- 3C-silicon carbide (F-43m), Ta-for-C substitution (Ta_C), charge state +3, off-site Ta (interstitial–vacancy-like), free-carrier scattering neglected, defect concentration 1×10²⁰ cm⁻³: r²SCAN + T-matrix and Boltzmann transport (remark: this method missed its lab check on dopants that give free carriers; the defect's scattering is probably a little low; may not be converged in the phonon mesh) lattice thermal conductivity κL at 200 K 142 W/m·K, lattice thermal conductivity κL at 400 K 99.9 W/m·K, lattice thermal conductivity κL at 600 K 79.6 W/m·K